Hg2La(11-20) surface (space group P6/mmm, hexagonal), 10.0 Å film
functional: r²SCAN
work function φ: 3.90 eV

N5TiZr4 (space group I4/m, tetragonal), neutral N interstitial, 30-atom cell
functional: r²SCAN
near-Fermi-level density of states (DOS, window half-width ≈ 0.4 eV): 0.333 states/eV per atom

cooperite (platinum(II) sulfide), substitutional Lu on the Pt site, 1 in 16
functional: r²SCAN
substitution energy E_sub: -2.57 eV

CaPb2Te3 (space group Immm, orthorhombic)
functional: r²SCAN+rVV10
volume per atom: 33.6 A^3/atom

AuPtSc (space group I4mm, tetragonal)
functional: PBEsol
near-Fermi-level density of states (DOS, window half-width ≈ 0.4 eV): 0.475 states/eV per atom
shear modulus (VRH average): 42.66 GPa
Hill Young's modulus E_H: 117.2 GPa
stiffness matrix element C11: 172.6 GPa
stiffness matrix element C12: 155.4 GPa
stiffness matrix element C13: 122.7 GPa

BaFeSi3 (space group I4mm, tetragonal)
functional: PBEsol
calculated bandgap: 0.00 eV

Br2Cl2CuInTl (space group Cmcm, orthorhombic)
functional: PBEsol+DMFT
maximum dynamically screened moment of a d shell in the paramagnetic state: 0.002 Bohr magnetons
maximum short-time (τ = 0) d-shell moment: 0.150 Bohr magnetons
QP mass enhancement: 1.000

Hf3NZr6 (space group Cmc21, orthorhombic), substitutional C on the N site, 1 in 4
functional: PBEsol
near-Fermi-level density of states (DOS, window half-width ≈ 0.4 eV): 0.836 states/eV per atom

Al3Ni2Ru4SiTi2 (space group I4mm, tetragonal)
functional: LDA
remark: doubtful: it includes the strain energy of another functional's geometry
mixing enthalpy with respect to P4mm TiRu2NiAl2 and P4mm TiRu2NiSi2: -23.12 meV/atom

AgAl15Co3Ni2 (space group Cm, monoclinic)
functional: PBEsol
volume per atom: 14.2 A^3/atom

MgZn3Se3Te (space group P3m1), Sb substituting for Te, 1 in 4
functional: r²SCAN
substitution energy E_sub: 1.50 eV

Si3Y (space group I4/mmm, tetragonal), substitutional Sc on the Y site (17-fold site), 1 in 8
functional: PBEsol+SOC
substitution energy E_sub: 0.42 eV